Computed values

orthorhombic (Pca2_1) Hf0.5Zr0.5O2(001) ferroelectric capacitor with Ta-terminated TaN(111) electrodes at zero bias, 8 cation planes thick, ordered alloy, rock-salt TaN strained to fit the film, abrupt single-domain model, polarization counted from cubic fluorite, with 1/2 O removed and 1/2 N added for each outermost cation at its top interface, polarized toward the top interface by r²SCAN+rVV10 (remark: not checked against measurements; an electrode reconstructed) -> mid-film strain along the film normal, referenced to bulk with identical in-plane lattice constants 0.2 %
wurtzite ZnO(0001) film sandwiched between C-terminated TaC(111) electrodes under short-circuit conditions, 8 cation layers thick, rock-salt TaC strained to match the film, abrupt interfaces, single domain by r²SCAN+rVV10 (remark: not checked against measurements) -> mid-film strain along the film normal, referenced to bulk with identical in-plane lattice constants 0.6 %, average out-of-plane polar off-centering of cations relative to anions in the bulk 0.63 Å
tetragonal P4mm PbTiO3(001) ferroelectric capacitor with Cu(001) electrodes under short-circuit boundary conditions, 17 cation planes, TiO2 termination, fcc Cu electrodes adopting the film's in-plane lattice, abrupt single-domain model by r²SCAN+rVV10 (remark: not checked against measurements; the electrode is strained by up to 8.7%) -> mid-film strain along the film normal, referenced to bulk with identical in-plane lattice constants -2.7 %